acetic acid adsorbed on bare Si(111), with adatoms and rest atoms (2×2), coverage 0.65 per nm², intact by r2SCAN+rVV10 (remark: at best metastable, as a reacted form is lower in r2SCAN+rVV10; a bond of the surface opens) => E_vac(after adsorption) − E_vac(before adsorption) -0.34 eV